DFT results

compound; system; theory; remark; ¹⁷O C_Q [MHz]
amorphous InGaZnO4 of low density (4.75 g/cm³); "O atom (bonded to 4 In; 3.47 Å from the defect) at interstitial H (charge -1; as a hydroxyl; nearest metals Ga at 2.5 Å, Zn at 2.7 Å, In at 2.8 Å, In at 3.1 Å and In at 3.1 Å)"; LAK on r2SCAN geometries; "such values missed their lab check; a learned potential made the glass; metals trap two of the electrons, and in HSE06 such forms are almost never as stable as charge +1; includes a lasting rearrangement of the glass; the sign means little, as η is near 1"; 2.03